DFT results

## Cu2InAlSe3S (P1), holes
r²SCAN + SOC results
remark: The undoped crystal's own electrons and holes change the coefficient by 10 μV/K or more up to 10¹⁹ per cm³ at 900 K, and the second set's often at heavier doping and lower temperature too. Those values hang on the gap, and on giving electrons and holes the same relaxation time. r2SCAN usually makes a gap too narrow. HSE06 gives these bands a gap of 1.55 eV
(S²σ/τ)_max at T = 300 K subject to abs(S) ≥ 100 μV/K: 17 ×10¹⁰ W/(m K² s)

## GaAlP2S8 (P222), holes
r²SCAN + SOC results
largest ratio of power factor to scattering time at 300 K: 5.5 ×10¹⁰ W/(m K² s)
largest ratio of power factor to scattering time at 600 K: 12 ×10¹⁰ W/(m K² s)
largest ratio of power factor to scattering time at 900 K: 15 ×10¹⁰ W/(m K² s)